First-principles data

| Compound | Case | Method | Remark | BE(F 1s) relative to E_vac of the surface prior to adsorption (single-line experimental calibration) [eV] |
|---|---|---|---|---|
| α-cristobalite SiO₂(101) slab with single (Q3) silanols at a coverage of 4.9 nm⁻² | F atom (in F4H2NW; bonded to W; accepting 2 H bonds from O; one of 4 alike) of the adsorbed product of the step O-WF5* + NH3 → O-WF4(NH2)* + HF (earlier: WF6 binds at O-H and loses F as HF), 0.61 nm⁻² coverage | HSE06 ΔSCF on r²SCAN+rVV10 geometries | its lab check passed, but had no case like this; the product may have lower forms | 691.34 |